Simulation summary

crystal; space group; system; functional; remark; result
ordered MgS0.4Se0.6; Imm2; -; SOGGA; -; calculated bandgap 2.6 eV
Ag2CdSnSe2S2; Pm; -; PBEsol; -; formation energy per atom -0.3 eV/atom
AuCd5; P-62m; -; vdW-DF-C09; -; density of electronic states g(E) within roughly 0.2 eV on either side of the Fermi level 0.200 states/eV per atom
CdSbP; C2; -; HSE06; -; formation energy per atom -0.1 eV/atom
YAg4Al; F-43m; lattice fixed to that of YAg4In; r2SCAN; doubtful: the average over energy may be far from the value at the Fermi level itself, and can even change the other way; density of electronic states g(E) within roughly 0.2 eV on either side of the Fermi level 0.193 states/eV per atom
TiVMoCu; F-43m; -; r2SCAN; -; "density 7.581 g/cm³; mean nearest-neighbor separation 2.639 Å; a 6.094 Å; Cu-site bond length averaged over the 8 nearest neighbours 2.639 Å"
PbGe8Si3; P3m1; at 4 GPa; vdW-DF2; -; volume per atom 25 Å³ per atom
Mg2BiSbO6; R-3; -; PBEsol; -; effective mass of electrons 0.38 m₀
ordered Al0.25Ga0.75P0.25As0.5Sb0.25; P1; -; HSE06; -; "density 4.723 g/cm³; mean nearest-neighbor separation 2.444 Å; a 5.745 Å; cell parameter along the b axis 5.745 Å; c 7.029 Å; average distance d_avg from Ga to the 4 nearest atoms 2.489 Å"
InGa4AlNP5; Cm; -; PET-MAD-S 1.6 (machine-learned potential); -; "Hill-averaged shear modulus GH 50.34 GPa; VRH-averaged elastic modulus E 126.2 GPa; highest Γ-point phonon frequency of the simulation cell 542.1 cm-1; In5AlNP5–Ga5AlNP5 mixing energy (Cm endmembers as reference) -40.39 meV atom⁻¹; Poisson's ratio νH in the Hill approximation 0.253; empirically estimated Vickers hardness 7.601 GPa"
Cs2TaF4; Fmmm; -; SCAN+rVV10; -; volume per atom 19 Å³ per atom
ordered Ga1.5Al0.5PBi; Amm2; -; PET-OMat-S (machine-learned potential); -; volume per atom 27 Å³ per atom
YTi2Mn3; P4/mmm; -; PBEsol+U; -; net spin moment 0.6 Bohr magnetons per atom
Al3PBi2; P3m1; -; r2SCAN; -; formation energy per atom -0.1 eV/atom
Li2TeIBr5; Cm; -; MACE-MPA-0+D3(BJ) (machine-learned potential); -; "Hill-averaged shear modulus GH 9.79 GPa; VRH-averaged elastic modulus E 24.49 GPa; highest Γ-point phonon frequency of the simulation cell 283.7 cm-1; Li2TeI6–Li2TeBr6 mixing energy (P-31m endmembers as reference) 0.671 meV atom⁻¹; Poisson's ratio νH in the Hill approximation 0.251"
KZrO3; C2/m; -; r²SCAN+D3(BJ); -; volume per atom 14 Å³ per atom